Q: What does TASK give for interstitial H near the interface of Al2O3 on As-terminated In0.5Ga0.5As(001) (in In0.5Ga0.5As, 1.2 Å from interface 2 (lower As-terminated In0.5Ga0.5As(001) face/Al2O3), bonded to 1 As for q = +1 and 1 As for q = -1) (remark: one site in one model; shallow levels aren't counted; includes a wider rearrangement of the stack)?
A: The stable charge with the Fermi level at the VBM of In0.5Ga0.5As is 1 e and the stable charge with the Fermi level at the CBM of In0.5Ga0.5As is -1 e.